Br2ClSc [P1, #1] | PET-OMat-S+D3(BJ) (machine-learned potential) | mean atomic volume 28.8 A^3/atom
LiNbO3-type O3TiZn [R3c, #161] | PBEsol | mean atomic volume 10.2 A^3/atom
AsGePZn [Cc, #9] | MS-PBEl | mean atomic volume 21.5 A^3/atom
BaCaCu4N2Si4 [Cmmm, #65] | PET-OMAD-S (machine-learned potential) | mean atomic volume 15.4 A^3/atom
La5YMo2O12 [P1] | HSE06 (remark: not the ground state) | mean atomic volume 15.9 A^3/atom
Mg-Pd compound MgPd5 [Cmmm, #65], -1.2% biaxial strain in the (001) plane | EAM (force field) | mean atomic volume 15.5 A^3/atom
Cd6Se3STe2 [C2] | PBEsol | mean atomic volume 29.4 A^3/atom
IrPdCuGa [F-43m], at 2.5 GPa | LDA | mean atomic volume 12.8 A^3/atom